Formula  Space group  Case  Theory  Remark  Result
Al4PAsSb2  Amm2  -  PET-OMat-S (machine-learned potential)  -  volume 26.0 A^3/atom
Ga7P3As2Sb2  P1  neutral point defect V_{Sb} (site 2 of 2), 28-atom cell, from the pure elements  HSE06  doubtful: it includes the strain energy of another functional's geometry  formation enthalpy 2.92 eV